Calculated properties

ZnCNi3 [Pm-3m] by r2SCAN meta-GGA -> calculated band gap 0.00 eV
NaNCO [R3m] by HSE06@PBE -> calculated band gap 5.95 eV